Computed values

Within r2SCAN meta-GGA, interstitial N in RuAl (Pm-3m) (CsCl type structure, 108-site supercell) (remark: not checked against measurements) is found to have a site-preference energy vs. off-center N in an Al vacancy, Ru-rich limit of 2.06 eV and a site preference energy relative to N off-centre on a vacant Ru site, in the Ru-rich limit of 1.46 eV.